Calculated properties

r2SCAN run on Hf6MnZn5 (space group Immm) finished: C44 = 91.9 GPa, C55 = 33.4 GPa, C66 = 85.6 GPa
r2SCAN run on La2B8O15 (space group P2/c) finished: C46 = 20.3 GPa
r2SCAN run on Sr-La-Ga compound SrLaGa2 (space group P21/m) finished: C46 = -2.7 GPa
r2SCAN run on La-Ir-In compound La4IrIn (space group F-43m) finished: C11 = 72.8 GPa, C12 = 42.8 GPa, C44 = 19.7 GPa
r2SCAN+U+rVV10 run on V2Te2O7F2 (space group P-1) finished: C45 = -6.9 GPa, C46 = 2.8 GPa, C56 = -7.3 GPa
r2SCAN run on CuMgO2 (space group P21/m) finished: C46 = -20.8 GPa
r2SCAN run on barium tin oxide Ba3SnO5 (space group I4/mcm) finished: C11 = 107 GPa, C12 = 32.3 GPa, C13 = 55.1 GPa, C33 = 121 GPa, C44 = 45.6 GPa, C66 = 27.7 GPa
r2SCAN run on barium hexafluoroplatinate (space group R-3) finished: C11 = 79.2 GPa, C12 = 22.7 GPa, C13 = 22.5 GPa, C33 = 116 GPa, C44 = 20.1 GPa, C14 = -0.6 GPa